Computed values

* clean InN(11-20), reaction GaCl(g) → GaCl* (adsorption of a growth species), 1.40 nm² cell: rev-vdW-DF2//r2SCAN+rVV10 (remark: not checked against measurements) adsorption energy (negative if bound) -1.94 eV
* AlMe2Cl adsorbed on α-cristobalite SiO2(101) with 4.9 F per nm², intact molecule, surface coverage 0.61 nm^-2: RPBE-D3//r2SCAN+rVV10 (remark: not checked against measurements) adsorption energy (against half a free [AlMe2Cl]2 molecule) 0.13 eV
* one Ar atom on free-standing monolayer 1H-WS2 with two S vacancies, one in each face and as close as they can be: r2SCAN+rVV10 (remark: r2SCAN+rVV10 missed its lab check on the few such cases measured) adsorption energy (in its physisorption well, negative if bound) -0.150 eV
* one H2 molecule on free-standing pristine monolayer InSe: RPBE-D3(0) on r2SCAN+rVV10 geometries (remark: r2SCAN+rVV10 missed its lab check on the few such cases measured) adsorption energy (in its physisorption well, negative if bound) -0.046 eV, energy relative to the free gas (in its well within the opening) 0.58 eV
* atomic P on the Al-terminated γ-TiAl(110) surface, indices of the four-atom cell, 1.5 P atoms/nm², most stable site: rev-vdW-DF2 (remark: this method missed its lab check on pure metals) adsorption energy (P taken from gaseous PH3 minus 3/2 H2, negative if exothermic) -1.51 eV
* AlCl₃/r-TiO₂(110) (clean), intact molecule, surface coverage 0.87 nm^-2: RPBE-D3//r2SCAN+rVV10 (remark: not checked against measurements; depends on the slab's thickness) adsorption energy (against half a free Al2Cl6 molecule) -1.44 eV
* AlMe2Cl adsorbed on AlN(10-10), with one NH2 on each top Al and one H on each top N, intact molecule, surface coverage 1.08 nm^-2: RPBE-D3//r2SCAN+rVV10 (remark: not checked against measurements) adsorption energy (against half a free [AlMe2Cl]2 molecule) -1.08 eV
* AlMe2Cl adsorbed on Si(111), with one CH3 on each top Si atom, intact molecule, surface coverage 0.87 nm^-2: RPBE-D3//r2SCAN+rVV10 (remark: not checked against measurements) adsorption energy (against half a free [AlMe2Cl]2 molecule) 0.16 eV